With diffusion Monte Carlo on cohesion (with LDA's fixed nodes, against r2SCAN+rVV10), we obtain for Ca₃Te₂O₆Br₂ (space group C2/m, #12) a DMC correction to the cohesive energy of -0.23 eV/atom. Calculations on Cr₂ThSi₂ (space group I4/mmm, #139) with r²SCAN yield a formation energy of -0.57 eV/atom. With derived from r2SCAN and from the RPA on formation and cohesion (on r2SCAN's orbitals), we obtain for Ir₂Y₂Si (space group Immm, #71) a discrepancy in energy of formation between the random-phase approximation and the exchange-correlation functional of 0.05 eV/atom. With r²SCAN, we obtain for B2 GaIr a bulk modulus K of 246 GPa.